Simulation summary

r²SCAN+rVV10 predicts that BBaBiSe4 in C2/m, monoclinic has a volume of 28.0 Å³/atom. r²SCAN+rVV10 predicts that CuPtSr2 in R3m, rhombohedral has a volume of 31.5 Å³/atom. r²SCAN with HSE06 band edges predicts that Sr_i in O3Sr2Zn in Pnma, orthorhombic (remark: further charges may be stable) has a transition level above valence band (+2/+1) of 4.19 eV, a transition level below conduction band (+2/+1) of 0.11 eV, a transition level above valence band (+1/0) of 4.27 eV and a transition level below conduction band (+1/0) of 0.03 eV. r²SCAN with HSE06 band edges predicts that Mg on Al's site in Mg3Al14O24 in Cm (site 4b at 0.0 0.25 0.38) (remark: further charges may be stable) has a transition level above valence band (0/-1) of 1.75 eV and a transition level below conduction band (0/-1) of 4.69 eV.